Crystal & Symmetry & Theory & Remark & Electron band mass [m₀] \\
\hline
trigonal Cd$_{4}$STe$_{5}$Zn$_{2}$ & P3m1, no. 156 & TASK & - & 0.21 \\
trigonal BeHg$_{3}$Mg$_{2}$Te$_{6}$ & P3m1, no. 156 & r2SCAN & - & 0.05 \\
monoclinic Li$_{3}$SSbSe$_{3}$ & Cm, no. 8 & PBEsol & doubtful & 0.68 \\
tetragonal BrCs$_{4}$IO & I4mm, no. 107 & LDA & - & 0.33 \\
tetragonal Co$_{2}$GaLiO$_{4}$ & I$\bar{4}$2m, no. 121 & r2SCAN & not the ground state & 0.31 \\
monoclinic Ca$_{2}$Nb$_{2}$O$_{7}$ & C2/m, no. 12 & LDA & - & 2.51 \\
Fe3RuGa12 & Amm2 & r2SCAN & - & 0.94 \\
monoclinic Ag$_{3}$GaO$_{8}$P$_{2}$ & C2/m, no. 12 & LDA & - & 0.48 \\
orthorhombic In$_{2}$SSe$_{2}$ & Imm2, no. 44 & r2SCAN & - & 0.17 \\
LaBiAl2O6 & Imm2 & LAK & - & 0.41 \\
triclinic Au$_{4}$BrI$_{3}$S$_{4}$ & P1, no. 1 & r²SCAN+D3(BJ) & - & 0.87 \\
monoclinic Hg$_{2}$S$_{3}$SeTe$_{2}$ & Cm, no. 8 & r²SCAN+D3(BJ) & doubtful & 0.38 \\
tetragonal As$_{4}$CdLi$_{4}$Mg$_{2}$Zn & I$\bar{4}$2m, no. 121 & SCAN & - & 0.12 \\
monoclinic K$_{2}$SSe$_{3}$Y$_{2}$ & Cm, no. 8 & r2SCAN & doubtful & 0.68 \\
tetragonal CaHfN$_{2}$ & I$\bar{4}$2d, no. 122 & mTASK & - & 1.31 \\
Ca2MgTe3 & P-3m1 & SCAN+rVV10 & - & 0.39 \\
monoclinic Al$_{2}$Ge$_{2}$O$_{7}$ & C2/m, no. 12 & EV93 & - & 0.37 \\
monoclinic Bi$_{3}$Rb$_{3}$SSe$_{3}$Te$_{2}$ & Cm, no. 8 & optB88-vdW & - & 0.18 \\
tetragonal CsKNa$_{2}$Se$_{2}$ & P4mm, no. 99 & PBEsol & - & 0.24 \\
orthorhombic ordered K$_{0.75}$Na$_{0.25}$Cl & Cmmm, no. 65 & r²SCAN+D4 & - & 0.44 \\
rhombohedral GeMgN$_{2}$ & R$\bar{3}$m, no. 166 & AM05 & - & 0.40 \\
rhombohedral B$_{2}$BaO$_{6}$Pb & R$\bar{3}$, no. 148 & SCAN & - & 0.85 \\
Li2CdSnTe3Se & Cm & PBEsol & doubtful & 0.22 \\
Cs3RbK2Au3Cl3 & Cm & PBEsol & - & 0.43 \\